{"compound": "KNaYScTe4", "space_group": "P2/m", "method": "AM05", "remark": "doubtful: it includes the strain energy of another functional's geometry", "enthalpy of formation [eV per atom]": -1.2}